* Mo3Al (space group Pm-3n), Cr3Si-type structure, in tension along [111], other stresses relaxed: r2SCAN meta-GGA true tensile stress (at 1% tensile strain) 2.85 GPa, true tensile stress (at 2.5% tensile strain) 6.92 GPa, true tensile stress (at 5% tensile strain) 13.2 GPa, true tensile stress (at 7.5% tensile strain) 18.7 GPa, true tensile stress (at 10% tensile strain) 23.3 GPa, true tensile stress (at 12.5% tensile strain) 27.2 GPa